{"formula": "TiVSiGe", "sg": "Cm", "xc": "DFT (PBE)", "remark": "doubtful: it includes the strain energy of another functional's geometry", "formation energy referenced to the Pmm2 phases of TiVGe2 and TiVSi2 [meV atom⁻¹]": 11.98}